stishovite (SiO2) in P42/mnm by BKS (force field) → E − E(P6222) -62.14 meV per atom